Simulation summary

Within DFT-r2SCAN, Si-site B at the Σ11 symmetric tilt grain boundary with (113) boundary plane and [1-10] tilt axis in fluorite NiSi2 (replacing Si at the most compressed boundary site, coverage of one solute atom per 0.72 nm²) (remark: not checked against measurements) is found to have a segregation energy from a substitutional site in bulk NiSi2 (negative if bound) of 0.27 eV.